Computed values

hybrid DFT (HSE06) gives Ga3Al2P4Bi (R3m, no. 160) a formation energy of -0.42 eV per atom.